α-cristobalite SiO2(101) slab bearing 4.9 single silanols (≡Si-OH) per square nanometer of surface, band of the Si-O stretch of OH bonded to Si (mixed with the motion of the slab's own bonds; the higher in wavenumber of 2 such; one mode per cell) at the reacting site after the step O-H* + SiH3(NiPr2) → O-SiH3* + HNiPr2, 1.6 nm² cell by GGA-PBEsol (remark: another conformer than in r2SCAN+rVV10; the product may have lower forms) -> mean bond distance of the stretching bonds 1.628 Å